{"formula": "amorphous InGaZnO4 generated with a cooling rate of 3 K/ps", "case": "O atom (bonded to 1 In, 1 Ga and 1 Zn; 3.19 Å from the defect) at interstitial H (charge +1; as a hydroxyl; nearest metals Zn at 2.5 Å, In at 2.6 Å, Ga at 2.9 Å, Zn at 2.9 Å and Zn at 3.1 Å)", "xc": "LAK on r2SCAN geometries", "remark": "such values missed their lab check; a learned potential made the glass; includes a lasting rearrangement of the glass", "NQCC C_Q for ¹⁷O [MHz]": 3.87}